| Crystal | Symmetry | System | Functional | Result |
|---|---|---|---|---|
| hcp Cu | - | biaxial ε_∥ = +1.6%, (0001) plane | GFN1-xTB (tight binding) | lowest optical phonon at the zone centre (negative if imaginary) 70.04 cm⁻¹ |
| As2S3 | R-3m | - | DFT (LDA) | lowest optical phonon at the zone centre (negative if imaginary) 82.67 cm⁻¹ |
| AlSc2N3 | P-3m1 | - | DFT-PBEsol | lowest optical phonon at the zone centre (negative if imaginary) 186.4 cm⁻¹; mean electronic relative permittivity 9.373; long-wavelength refractive index (mean over directions) 3.062 |
| Al2NP | P3m1 | - | PBE+D3(BJ) | lowest optical phonon at the zone centre (negative if imaginary) 79.05 cm⁻¹ |